Simulation summary

[GAM] Sn4Si3C in P3m1, +2.25% (0001) biaxial strain: N(E) within ~0.2 eV of E_F = 0.089 states/eV per atom, energy difference ΔE with respect to the unstrained lattice = 10.21 meV/atom, avg. in-plane stress (+ = tension) = 2.945 GPa
[hybrid DFT (HSE06)] TaZnGaSi in I-4m2: C13 = 64.67 GPa, C33 = 265.1 GPa, C44 = 82.85 GPa, Poisson's ratio (Hill) = 0.245, polycrystalline longitudinal sound velocity = 5.307 km s⁻¹, shear sound speed (polycrystalline) = 3.083 km s⁻¹
[optB88-vdW] ZnCd2 in Fm-3m: atomic volume = 22 Å³ per atom
[MACE-MPA-0 (machine-learned potential)] Y4O in Pm-3m: polycrystalline shear modulus in the Voigt-Reuss-Hill approximation = 41.40 GPa, Hill Young's modulus E_H = 101.8 GPa, C11 = 95.47 GPa, C12 = 46.30 GPa, C44 = 58.70 GPa, Poisson's ratio (Hill) = 0.229
[hybrid DFT (HSE06)] In3AlP3Sb in Pmm2 (remark: without LO-TO splitting): highest Γ-point phonon frequency = 395 cm⁻¹
[DFT-PBEsol] LiAgPb2Br6 in R3: polycrystalline shear modulus in the Voigt-Reuss-Hill approximation = 6.09 GPa, Hill Young's modulus E_H = 16.87 GPa, C11 = 33.98 GPa, C12 = 23.45 GPa, C13 = 20.17 GPa
[MACE-MPA-0 (machine-learned potential)] TaSi2C3 in P63mc: C44 = 65.16 GPa, Poisson's ratio (Hill) = 0.294, polycrystalline longitudinal sound velocity = 6.968 km s⁻¹, shear sound speed (polycrystalline) = 3.763 km s⁻¹, θ_D^el = 548.6 K
[DFT (LDA)] Li2PbGeS4 in I-42m, uniaxially strained by -1.2% along [001]: atomic volume = 20 Å³ per atom
[DFT (r2SCAN)] Ta3Mo3Sb2 in R32, using the V3Mo3Sb2 cell parameters: electron-phonon resistivity at 300 K = 18 μΩ-cm
[DFT (r2SCAN)] Sr4ZrPb3O12 in P-1, +0.8% (010) biaxial strain: unit cell dimension a = 5.897 Å, b = 5.916 Å, c = 8.384 Å, crystal density = 7.126 g/cc, average distance from each atom to its closest neighbor = 2.213 Å, shortest Sr nearest-neighbour distance = 2.504 Å
[DFT (r2SCAN)] barium aluminate in C2: static k value = 13
[DFT (LDA)] CsLu2F7 in Cmmm: calculated energy gap = 6.0 eV